DFT results

gaseous 2-C5F8⁻, doublet, anion of: octafluoro-2-pentyne by ωB97X-D3(BJ) => E_ZPE 1.346 eV